Calculations on B2 GaRu (space group #221) with PET-OMAD-S (machine-learned potential) yield a shear modulus (VRH average) of 89.58 GPa, a VRH Young's modulus of 234.8 GPa, a C11 of 296.9 GPa, a C12 of 161.2 GPa, a C44 of 107.9 GPa and a Poisson's ratio νH in the Hill approximation of 0.310.